Calculated properties

Compound & Case & Method & Remark & Result \\
\hline
V_O near the a-SiO$_{2}$/a-InGaZnO$_{4}$ interface, model 2 & a-InGaZnO$_{4}$ side, 0.5 Å from interface 2, local coordination 2 In + 1 Si & r2SCAN & one site in one model; one charge is only metastable; the defect moves or rebonds away from this site; not converged with the cell's size; a lower structure may be missing; the same calculation in HSE06 missed its lab check & (+2/+1) charge transition level above the VBM of amorphous InGaZnO$_{4}$ 3.50 eV \\
the reaction Rh(EtCp)(CO)2* → Rh(CO)2* + (EtCp)* on Rh(111) & - & RPBE//rev-vdW-DF2 & it probably has a faster way to split; DFT didn't follow the whole path & E$_{a}$ from the adsorbed reactant 0.88 eV; E$_{TS}$ − E(gas-phase reactant) -0.48 eV \\